{"compound": "Mn4N", "space_group": "Pm-3m", "system": "biaxially strained by +3% in the (110) plane", "method": "LDA", "total magnetic moment per atom [μB/atom]": 0.31, "measured": "unstrained Mn4N (Pm-3m): saturation moment per atom = 0.24 μB"}
{"compound": "La2GeBr2", "space_group": "P-3m1", "system": "+2.25% shear strain between [1-100] and [11-20]", "method": "rev-vdW-DF2", "remark": "doubtful: the gap is so narrow that the bands may be inverted", "me* [m_e]": 0.27}
{"compound": "ReSnTe4", "space_group": "C2/m", "method": "rVV10", "total magnetic moment per atom [μB/atom]": 0.14}
{"compound": "AgAlS2", "space_group": "P3m1", "method": "r2SCAN", "C33 [GPa]": 188.9, "C44 [GPa]": 21.33, "Hill-averaged Poisson ratio": 0.322, "polycrystalline longitudinal elastic wave velocity vl [km/s]": 5.383, "transverse elastic wave velocity in the polycrystal [km/s]": 2.759, "θD^el [K]": 348.8}
{"compound": "Bi3Se4", "space_group": "R-3m", "system": "-3% biaxial strain in the (0001) plane", "method": "r2SCAN+D3(BJ)", "out-of-plane strain ε⊥ for the (0001) orientation [%]": 4.737}
{"compound": "Mo3NbSe7Te", "space_group": "P3m1", "system": "(0001) plane strained biaxially by +2%, remaining dimensions unchanged", "method": "LDA", "remark": "doubtful: the average over energy may be far from the value at the Fermi level itself, and can even change the other way", "DOS within ~0.4 eV of EF [states/eV per atom]": 0.254}
{"compound": "ZnPo", "space_group": "P63mc", "system": "(0001) plane strained biaxially by +3%, remaining dimensions unchanged", "method": "HSE06", "calculated lowest direct bandgap [eV]": 0.241, "E(ε) − E(0) [meV per atom]": 16.35, "mean biaxial stress (tension positive) [GPa]": 2.895}
{"compound": "PdUAs2", "space_group": "P4/nmm", "method": "BLYP", "total magnetic moment per atom [μB/atom]": 0.00}
{"compound": "Cs2MgSi", "space_group": "Cmcm", "method": "r2SCAN", "E_form [eV per atom]": -0.01}
{"compound": "Mg2Eu", "space_group": "P6/mmm", "method": "PBEsol", "compression modulus [GPa]": 27}
{"compound": "ThFe2Si2", "space_group": "I4/mmm", "system": "-3.6% uniaxial strain along [100], other dimensions held", "method": "r2SCAN", "mean distance to the closest neighbouring atom [Å]": 2.397, "shortest Fe–neighbor distance in the first coordination shell [Å]": 2.234, "maximum first-shell Fe–neighbour separation r_max [Å]": 2.260}
{"compound": "TaSrB4", "space_group": "P6/mmm", "method": "MACE-MPA-0 (machine-learned potential)", "remark": "without LO-TO splitting", "highest optical phonon frequency at Γ [cm-1]": 612}
{"compound": "Ga2SSe2", "space_group": "Cc", "method": "PBEsol", "remark": "without LO-TO splitting", "highest optical phonon frequency at Γ [cm-1]": 378}
{"compound": "In2ZnGeO6", "space_group": "R3", "system": "uniaxial strain ε = -1.6% along [0001]", "method": "GW (G0W0 from r2SCAN)", "calculated electronic band gap [eV]": 3.37}
{"compound": "Ge6S3Se2Te", "space_group": "Cm", "system": "biaxially strained by +1.2% in the (001) plane", "method": "PET-OMAD-S (machine-learned potential)", "E(ε) − E(0) [meV per atom]": 1.746, "mean biaxial stress (tension positive) [GPa]": 1.077}
{"compound": "Pd12Ag3Sn", "space_group": "P4/mmm", "method": "r2SCAN", "average volume per atom [A^3/atom]": 15.6}
{"compound": "Mn16SnGe", "space_group": "C2/m", "method": "PBEsol", "average volume per atom [A^3/atom]": 11.1}
{"compound": "InAl5P2As4", "space_group": "P3m1", "method": "HSE06", "a-axis length [Å]": 4.011, "lattice parameter c [Å]": 19.69, "ρ_calc [g/cm³]": 3.701, "mean distance to the closest neighbouring atom [Å]": 2.430, "shortest Al–neighbor distance in the first coordination shell [Å]": 2.372, "maximum first-shell Al–neighbour separation r_max [Å]": 2.457}
{"compound": "Rh8Cu", "space_group": "I4/mmm", "method": "GFN1-xTB (tight binding)", "average volume per atom [A^3/atom]": 14.2}
{"compound": "MgHfN2", "space_group": "I41/amd", "method": "PBEsol", "calculated electronic band gap [eV]": 0.68}
{"compound": "FeAlSe3", "space_group": "Cmc21", "method": "PBEsol", "ρ_calc [g/cm³]": 5.735, "mean distance to the closest neighbouring atom [Å]": 2.388, "a-axis length [Å]": 3.683, "b-axis lattice constant [Å]": 16.47, "lattice parameter c [Å]": 6.107, "mean bond length between the Al site and its 7 nearest neighbours [Å]": 2.723}
{"compound": "monoclinic CBr4", "space_group": "C2/c", "system": "at 8 GPa", "method": "r2SCAN+D3(BJ)", "a-axis length [Å]": 19.13, "b-axis lattice constant [Å]": 10.53, "lattice parameter c [Å]": 18.73, "ρ_calc [g/cm³]": 5.083, "mean distance to the closest neighbouring atom [Å]": 1.922, "shortest C–neighbor distance in the first coordination shell [Å]": 1.916, "measured": "CBr4 (C2/c) at ambient pressure: density = 3.42 g/cm³"}
{"compound": "Cu5Cr", "space_group": "Cmmm", "method": "r2SCAN+rVV10", "total magnetic moment per atom [μB/atom]": 0.67}
{"compound": "MnRb3O4", "space_group": "I-42m", "system": "P = 2 GPa", "method": "r2SCAN", "total magnetic moment per atom [μB/atom]": 0.25}
{"compound": "Zr2WVC4", "space_group": "R-3m", "method": "PBEsol", "reflectance R at λ = 589 nm [%]": 47.30, "index of refraction at 589 nm": 3.178, "k at 589 nm": 2.582, "index of refraction at 193 nm": 2.163, "k at 193 nm": 2.323}
{"compound": "L12 CuAu3", "method": "r2SCAN", "remark": "doubtful", "DOS within ~0.2 eV of EF [states/eV per atom]": 0.319}
{"compound": "ZrGeO4", "space_group": "Cm", "method": "MACE-MPA-0 (machine-learned potential)", "E_form [eV per atom]": -2.52}
{"compound": "MoCu2Al", "space_group": "P4/mmm", "method": "PET-OMat-S (machine-learned potential)", "C44 [GPa]": 132.1, "Hill-averaged Poisson ratio": 0.306, "polycrystalline longitudinal elastic wave velocity vl [km/s]": 5.795, "transverse elastic wave velocity in the polycrystal [km/s]": 3.063, "θD^el [K]": 429.9}
{"compound": "Ga2PbAgBa", "space_group": "Imm2", "method": "WC", "DOS within ~0.2 eV of EF [states/eV per atom]": 0.438}
{"compound": "SnLi2GeTe4", "space_group": "Cm", "method": "PBEsol", "orientationally averaged effective hole mass (harmonic average) [m_e]": 0.409}
{"compound": "Mg4CdSe3Te2", "space_group": "Cm", "method": "r2SCAN", "mean bond length between the Mg site and its 4 nearest neighbours [Å]": 2.653}
{"compound": "Ga3Pd2RhY3", "space_group": "P-62m", "system": "with the lattice vectors of Sc3RhPd2Ga3", "method": "PBEsol", "DOS within ~0.2 eV of EF [states/eV per atom]": 0.598}